{"compound": "Sr₂ZrTiO₆", "space_group": "No. 87", "method": "AM05", "remark": "doubtful: the cell and its end members may not have kept one structure", "mixing enthalpy with respect to I4/mcm SrTiO₃ and I4/mcm SrZrO₃ [meV atom⁻¹]": 9.970}
{"compound": "YLuO3", "space_group": "P63/mmc", "system": "(11-20) surface, 5.5 Å film", "method": "PBEsol", "ionization potential (IP) [eV]": 4.2}
{"compound": "naquite (iron monosilicide)", "system": "(0 0 1) surface plane, 8.8-Å-thick slab", "method": "LDA", "theoretical electronic band gap [eV]": 0.0, "experiment": "bulk FeSi (ε, B20, P213): band gap 0.06 eV"}
{"compound": "nickel monosilicide(0 0 1) surface", "space_group": "No. 59", "system": "9.4-Å-thick slab", "method": "PBEsol", "E_surf [J/m²]": 2.1}
{"compound": "Co₂Pd₂Ag₅Sn₃", "space_group": "No. 156", "method": "MACE-MPA-0 (machine-learned potential)", "remark": "doubtful: the cell and its end members may not have kept one structure", "mixing enthalpy with respect to P3m1 Co₄Ag₅Sn₃ and P3m1 Pd₄Ag₅Sn₃ [meV atom⁻¹]": 6.112}
{"compound": "Sn₃Ge₅", "space_group": "No. 146", "system": "Si substituting for Ge (Si_{Ge}) (next to 4 Ge), substituted fraction x = 1/20", "method": "PBE", "substitution energy E_sub [eV]": 0.2}
{"compound": "SnSi₂CGe₂", "space_group": "No. 156", "system": "neutral interstitial H (Hᵢ), biaxially strained by -2% in the (0001) plane (ordered-cell indices), supercell of 54 atoms", "method": "PBEsol", "maximum host-atom displacement [angstrom]": 0.917}
{"compound": "HfZrSn₂S₈", "space_group": "No. 6", "system": "two-dimensional crystal, layer number N = 1", "method": "rev-vdW-DF2", "ionization potential (IP) [eV]": 6.8}